hexagonal Ta₂V₃Sn [P6₃/mmc] / DFT-r2SCAN / elastic constant (C11) 237 GPa / elastic constant (C12) 140 GPa / elastic constant (C13) 156 GPa / elastic constant (C33) 326 GPa / elastic constant (C44) 42.2 GPa
monoclinic Ag₂ZnGa₃ [C2/m] / DFT-r2SCAN / elastic constant (C11) 89.3 GPa / elastic constant (C12) 75.0 GPa / elastic constant (C13) 62.3 GPa / elastic constant (C22) 93.3 GPa / elastic constant (C23) 60.6 GPa / elastic constant (C33) 168 GPa